In the lab, Cr3Ge (Pm-3n) shows a density of 7.68 g/cm³ (cubic) and a = 4.631 Å (A15). Within DFT (PBEsol), Cr₃Ge (Pm3̄n) is found to have a crystallographic density Dx of 8.182 g/cc, an average nearest-neighbor distance of 2.330 Å, a cell length a of 4.527 Å and a d_min(Cr–any atom) of 2.264 Å.